## amorphous HfO2 with 6.7 OH per nm², reaction O-H* + HfCpCl3 → O-Hf(C5H5)Cl2* + HCl (HfCpCl3 = trichloro(cyclopentadienyl)hafnium) at a full inhibitor layer of aniline (bound by aniline + OH* → C6H6N* + H2O; 4.2 per nm²), less one molecule per cell,, 1.19 nm² cell, gas at 10 Pa
transition-state theory on ωB97M-V//r2SCAN+rVV10 results
remark: not checked against measurements; from a constrained structure, not a true saddle; one patch of a glass that a learned potential made; the true top may be higher; with estimated vibrations
log10 of the rate constant of the reaction from the adsorbed state in s⁻¹ (250 °C): 1.4

## pristine (100) surface of TiN, reaction MoO2Cl2 → MoO2Cl* + Cl* at a full inhibitor layer of iodoethane (bound by EtI → C2H5* + I*; 1.7 per nm²), 1.78 nm² supercell, gas pressure 10 Pa
transition-state theory on r2SCAN+rVV10 results
remark: not checked against measurements; the product can fall back, so it assumes a further step that takes 1 s; with estimated vibrations
log10 of the net rate per site in s⁻¹, ignoring competing reactions (250 °C): -1.0
log10 of the net rate per site in s⁻¹, ignoring competing reactions (400 °C): -0.5
log10 of the net rate per site in s⁻¹, ignoring competing reactions (550 °C): -0.2

## bare W(110) slab, HfCl4 adsorbed on a full inhibitor layer of CF3C2H4SH (bound by CF3C2H4SH → C3H4SF3* + ½ H2; 6.1 per nm²), 1.48 nm² supercell, gas pressure 10 Pa
transition-state theory on rev-vdW-DF2//r2SCAN+rVV10 results
remark: not checked against measurements; with estimated vibrations
log10 of the equilibrium fractional coverage by the intact molecule, ignoring reactions (250 °C): -10.9

## amorphous SiO2 with 4.1 OH per nm², reaction O-H* + Ru(EtCp)2 → O-Ru(EtCp)* + EtCpH (Ru(EtCp)2 = bis(ethylcyclopentadienyl)ruthenium) at a full inhibitor layer of (dimethylamino)dimethyl(3,3,3-trifluoropropyl)silane (bound by SiMe2(C2H4CF3)(NMe2) + H* → SiC5H10F3* + C2H7N; 2.1 per nm²), less one molecule per cell,, 1.45 nm² cell
rev-vdW-DF2//r2SCAN+rVV10 results
remark: not checked against measurements; one patch of a glass that a learned potential made; the slab has a lower form
reaction energy (from the separated reactants to the adsorbed products): 0.39 eV
reaction energy (from the separated reactants to the separated products): 1.77 eV